formula & theory & remark & result \\
\hline
a single Mg adatom on bare TiN(100) & r2SCAN+rVV10 & the program warned about an electronic state & d$_{min}$(adatom–N) at the saddle point of the lowest-energy hopping path 2.96 Å; transition-state height above the clean surface's topmost atom, for the lowest-barrier hop 2.55 Å; net Bader charge at the saddle point of the lowest-energy hopping path 0.22 e; size of the adatom's Hirshfeld spin moment at the activated state of the easiest hop 0.00 μB \\
single Mo adatom on monolayer h-BN under 1.5% of biaxial tension & r2SCAN+rVV10 & - & shortest distance to an N atom at the most stable adsorption site 3.01 Å; z$_{ad}$ − z$_{top}$(clean) at the lowest-energy site 2.98 Å; Bader charge in the most favourable adsorption site 0.07 e; Hirshfeld spin moment (absolute value) of the adsorbed atom at its global-minimum adsorption site 5.69 μB \\